First-principles data

Crystal  System  Method  Remark  Result
adsorbate-free θ-phase TaN(0001) with Ta as the top layer  ordered monolayer of the carboxylic acid C7H6O2 (R-COOH → RCOO* + ½ H2, R = phenyl), 4.48 molecules/nm², 2 per cell  rev-vdW-DF2  not checked against measurements; the uncoated surface has a lower, rebuilt form; a carboxylate has bent over, and binds through its carbon too; a packing with broken molecules is lower, so the layer may not last  reaction energy per molecule (from the uncoated surface and the gas, negative if favourable) -3.42 eV; reaction energy per area (from the uncoated surface and the gas, negative if favourable) -15.3 eV/nm²
pristine Pt(111)  ordered monolayer of the sulfonic acid C10H5F17O3S (R-SO3H → RSO3* + ½ H2, R = 1H,1H,2H,2H-perfluorodecyl), 2.5 molecules/nm², 1 per cell  BEEF-vdW on rev-vdW-DF2 geometries  not checked against measurements  reaction energy per molecule (from the uncoated surface and the gas, negative if favourable) -0.83 eV; work function of the uncoated surface 5.92 eV
bare tetragonal SrTiO3(001), SrO-ended  ordered monolayer of the phosphonic acid C12H27O3P (R-PO(OH)2 → RPO3H* + H*, R = dodecyl, H* on a surface anion), 3.3 molecules/nm², 1 per cell  rev-vdW-DF2  not checked against measurements; protons moved, so the layer isn't quite the equation's product; includes a rearrangement of the surface  reaction energy per molecule (from the uncoated surface and the gas, negative if favourable) -4.02 eV; reaction energy per area (from the uncoated surface and the gas, negative if favourable) -13.3 eV/nm²
pristine Rh(111)  ordered monolayer of the carboxylic acid C8H8O2 (R-COOH → RCOO* + ½ H2, R = benzyl), 4.6 molecules/nm², 2 per cell  optB88-vdW on rev-vdW-DF2 geometries  not checked against measurements  reaction energy per molecule (from the uncoated surface and the gas, negative if favourable) -1.41 eV
bare (10-10) surface of GaN  ordered monolayer of the amine C18H39N (R-NH2 → RNH2*, R = octadecyl), 3.04 molecules/nm², 1 per cell  BEEF-vdW on rev-vdW-DF2 geometries  not checked against measurements; protons moved, so the layer isn't quite the equation's product  reaction energy per molecule (from the uncoated surface and the gas, negative if favourable) -2.90 eV
pristine Ag(111)  ordered monolayer of the carboxylic acid C12H24O3 (R-COOH → RCOO* + ½ H2, R = 11-hydroxyundecyl), 4.63 molecules/nm², 1 per cell  rev-vdW-DF2  not checked against measurements  reaction energy per molecule (from the uncoated surface and the gas, negative if favourable) -1.15 eV; reaction energy per area (from the uncoated surface and the gas, negative if favourable) -5.3 eV/nm²; work function of the uncoated surface 4.77 eV
clean rutile SnO₂(110)  ordered monolayer of C6H6O (R-OH → RO* + H*, R = phenyl, H* on a surface anion), 2.33 molecules/nm², 1 per cell  r2SCAN+rVV10 on rev-vdW-DF2 geometries  not checked against measurements; sensitive to the slab's thickness  reaction energy per molecule (from the uncoated surface and the gas, negative if favourable) -2.55 eV
4H-SiC (0001) bearing a single OH on each uppermost Si atom  ordered monolayer of the aminosilane C15H35NOSi (O-H* + R-SiMe2(NMe2) → O-SiMe2R* + HNMe2, R = 11-hydroxyundecyl), 2.04 molecules/nm², 1 per cell  r2SCAN+rVV10 on rev-vdW-DF2 geometries  not checked against measurements; on the hexagonally stacked one of this polytype's two terraces; the reference surface relaxed to a lower form  reaction energy per molecule (from the uncoated surface and the gas, negative if favourable) -1.03 eV
pristine Ru(0001)  ordered monolayer of the phosphonic acid C6H6F9O3P (R-PO(OH)2 → RPO3H* + ½ H2, R = 1H,1H,2H,2H-perfluorohexyl), 2.27 molecules/nm², 1 per cell  optB88-vdW on rev-vdW-DF2 geometries  not checked against measurements  reaction energy per molecule (from the uncoated surface and the gas, negative if favourable) -2.27 eV
α-quartz SiO2(0001) with 9.7 geminal silanols per nm²  ordered monolayer of the aminosilane C10H16F9NSi (O-H* + R-SiMe2(NMe2) → O-SiMe2R* + HNMe2, R = 1H,1H,2H,2H-perfluorohexyl), 1.95 molecules per nm², 2 per cell  optB88-vdW on rev-vdW-DF2 geometries  not checked against measurements  reaction energy per molecule (from the uncoated surface and the gas, negative if favourable) -1.22 eV
bare Au(111)  ordered monolayer of the sulfonic acid C4H10O3S (R-SO3H → RSO3* + ½ H2, R = butyl), 3.43 molecules per nm², 1 per cell  optB88-vdW on rev-vdW-DF2 geometries  not checked against measurements; without the herringbone reconstruction  reaction energy per molecule (from the uncoated surface and the gas, negative if favourable) -0.53 eV
pristine Ti(0001)  ordered monolayer of the thiol C4H10S (R-SH → RS* + ½ H2, R = butyl), 3.85 molecules/nm², 2 per cell  optB88-vdW on rev-vdW-DF2 geometries  not checked against measurements; r2SCAN+rVV10's magnetism here may be an artefact; without spin, though the layer may be magnetic  reaction energy per molecule (from the uncoated surface and the gas, negative if favourable) -3.27 eV
bare (100) surface of TiN  ordered monolayer of the amine C10H6F17N (R-NH2 → RNH2*, R = 1H,1H,2H,2H-perfluorodecyl), 3.2 molecules/nm², 2 per cell  BEEF-vdW on rev-vdW-DF2 geometries  not checked against measurements  reaction energy per molecule (from the uncoated surface and the gas, negative if favourable) -1.51 eV; work function of the uncoated surface 3.14 eV
clean rutile GeO₂(110)  ordered monolayer of the phosphonic acid C18H39O3P (R-PO(OH)2 → RPO3H* + H*, R = octadecyl, H* on a surface anion), 2.8 molecules/nm², 1 per cell  r2SCAN+rVV10 on rev-vdW-DF2 geometries  not checked against measurements; sensitive to the slab's thickness  reaction energy per molecule (from the uncoated surface and the gas, negative if favourable) -4.85 eV
pristine Ta(110)  ordered monolayer of C6H6O (R-OH → RO* + ½ H2, R = phenyl), 5.21 molecules/nm², 2 per cell  optB88-vdW on rev-vdW-DF2 geometries  not checked against measurements  reaction energy per molecule (from the uncoated surface and the gas, negative if favourable) -2.46 eV
pristine Al(111)  ordered monolayer of the amine C8H19N (R-NH2 → RNH2*, R = octyl), 4.84 molecules/nm², 1 per cell  optB88-vdW on rev-vdW-DF2 geometries  not checked against measurements; a thicker slab binds a little more weakly  reaction energy per molecule (from the uncoated surface and the gas, negative if favourable) -1.47 eV
clean (101) facet of anatase-phase TiO₂  ordered monolayer of the phosphonic acid C12H24F3O3P (R-PO(OH)2 → RPO3H* + H*, R = 12,12,12-trifluorododecyl, H* on a surface anion), 2.58 molecules/nm², 1 per cell  r2SCAN+rVV10 on rev-vdW-DF2 geometries  not checked against measurements  reaction energy per molecule (from the uncoated surface and the gas, negative if favourable) -3.48 eV
pristine W(110)  ordered monolayer of the carboxylic acid C8H8O2 (R-COOH → RCOO* + ½ H2, R = benzyl), 3.54 molecules/nm², 1 per cell  r2SCAN+rVV10 on rev-vdW-DF2 geometries  not checked against measurements  reaction energy per molecule (from the uncoated surface and the gas, negative if favourable) -2.83 eV; work function of the uncoated surface 5.02 eV
pristine Ni(111)  ordered monolayer of the carboxylic acid C12H24O3 (R-COOH → RCOO* + ½ H2, R = 11-hydroxyundecyl), 5.5 molecules/nm², 2 per cell  BEEF-vdW on rev-vdW-DF2 geometries  not checked against measurements  reaction energy per molecule (from the uncoated surface and the gas, negative if favourable) -1.18 eV; work function of the uncoated surface 5.28 eV
bare AlN(10-10)  ordered monolayer of the thiol C11H25NS (R-SH → RS* + H*, R = 11-aminoundecyl, H* on a surface anion), 2.59 molecules per nm², 2 per cell  r2SCAN+rVV10 on rev-vdW-DF2 geometries  not checked against measurements  reaction energy per molecule (from the uncoated surface and the gas, negative if favourable) -4.09 eV
bare monoclinic HfO2(-111)  ordered monolayer of the carboxylic acid C12H25NO2 (R-COOH → RCOO* + H*, R = 11-aminoundecyl, H* on a surface anion), 4.58 molecules per nm², 2 per cell  rev-vdW-DF2  not checked against measurements  reaction energy per molecule (from the uncoated surface and the gas, negative if favourable) -3.02 eV; reaction energy per area (from the uncoated surface and the gas, negative if favourable) -13.8 eV/nm²
bare (110) surface of NiAl  ordered monolayer of the carboxylic acid C7HF5O2 (R-COOH → RCOO* + ½ H2, R = pentafluorophenyl), 3.46 molecules/nm², 2 per cell  r2SCAN+rVV10 on rev-vdW-DF2 geometries  not checked against measurements  reaction energy per molecule (from the uncoated surface and the gas, negative if favourable) -1.98 eV; work function of the uncoated surface 4.88 eV
bare RuAl(110)  ordered monolayer of the alkyne C8H6 (R-C≡CH → RCC* + ½ H2, R = phenyl), 3.99 molecules per nm², 2 per cell  BEEF-vdW on rev-vdW-DF2 geometries  not checked against measurements; r2SCAN+rVV10's magnetism here may be an artefact  reaction energy per molecule (from the uncoated surface and the gas, negative if favourable) -2.08 eV; work function of the uncoated surface 4.91 eV
pristine (001) facet of monoclinic-phase WO₃  ordered monolayer of C6H6O (R-OH → RO* + H*, R = phenyl, H* on a surface anion), 3.69 molecules/nm², 2 per cell  rev-vdW-DF2  not checked against measurements; protons moved, so the layer isn't quite the equation's product  reaction energy per molecule (from the uncoated surface and the gas, negative if favourable) -1.29 eV; reaction energy per area (from the uncoated surface and the gas, negative if favourable) -4.7 eV/nm²
bare WC(0001), ending in W  ordered monolayer of the thiol C18H38S (R-SH → RS* + ½ H2, R = octadecyl), 5.47 molecules per nm², 2 per cell  optB88-vdW on rev-vdW-DF2 geometries  not checked against measurements  reaction energy per molecule (from the uncoated surface and the gas, negative if favourable) -4.21 eV
bare (100) surface of TiC  ordered monolayer of the thiol C8H18S (R-SH → RS* + ½ H2, R = octyl), 5.36 molecules/nm², 1 per cell  optB88-vdW on rev-vdW-DF2 geometries  not checked against measurements  reaction energy per molecule (from the uncoated surface and the gas, negative if favourable) -1.50 eV
bare (110) surface of RuO₂  ordered monolayer of the thiol C18H38S (R-SH → RS* + H*, R = octadecyl, H* on a surface anion), 3.4 molecules/nm², 2 per cell  BEEF-vdW on rev-vdW-DF2 geometries  not checked against measurements; r2SCAN+rVV10's magnetism here may be an artefact; without spin, though the layer may be magnetic  reaction energy per molecule (from the uncoated surface and the gas, negative if favourable) -2.76 eV
bare CoSi2(111), ending in a Si-Co-Si trilayer  ordered monolayer of the thiol C8H18S (R-SH → RS* + ½ H2, R = octyl), 4.1 molecules/nm², 2 per cell  BEEF-vdW on rev-vdW-DF2 geometries  not checked against measurements  reaction energy per molecule (from the uncoated surface and the gas, negative if favourable) -1.53 eV; work function of the uncoated surface 5.37 eV
pristine Co(0001)  ordered monolayer of the phosphonic acid C11H26NO3P (R-PO(OH)2 → RPO3H* + ½ H2, R = 11-aminoundecyl), 4.76 molecules/nm², 1 per cell  BEEF-vdW on rev-vdW-DF2 geometries  not checked against measurements  reaction energy per molecule (from the uncoated surface and the gas, negative if favourable) -2.10 eV; work function of the uncoated surface 5.14 eV
pristine Ir(111)  ordered monolayer of the carboxylic acid C9H18O2 (R-COOH → RCOO* + ½ H2, R = octyl), 5.24 molecules/nm², 1 per cell  rev-vdW-DF2  not checked against measurements; a thicker slab probably binds a little more strongly  reaction energy per molecule (from the uncoated surface and the gas, negative if favourable) -1.33 eV; reaction energy per area (from the uncoated surface and the gas, negative if favourable) -7.0 eV/nm²
pristine Cu(110)  ordered monolayer of the carboxylic acid C9H18O2 (R-COOH → RCOO* + ½ H2, R = octyl), 3.72 molecules/nm², 1 per cell  r2SCAN+rVV10 on rev-vdW-DF2 geometries  not checked against measurements; a thicker slab binds a little more weakly  reaction energy per molecule (from the uncoated surface and the gas, negative if favourable) -2.01 eV
bare (100) surface of ZrN  ordered monolayer of the phosphonic acid C4H11O3P (R-PO(OH)2 → RPO3H* + ½ H2, R = butyl), 3.82 molecules/nm², 2 per cell  r2SCAN+rVV10 on rev-vdW-DF2 geometries  not checked against measurements  reaction energy per molecule (from the uncoated surface and the gas, negative if favourable) -4.44 eV; work function of the uncoated surface 2.29 eV